Calculated properties

According to r2SCAN, orthorhombic CaCr₂B₆ (Immm) has a d(log moment)/d(log volume) of 5.01 and a B of 184 GPa.
According to r2SCAN, cubic Ag₃Mg₄F₁₂ (Im-3) has a d(log moment)/d(log volume) of 0.05 and a B of 92.2 GPa.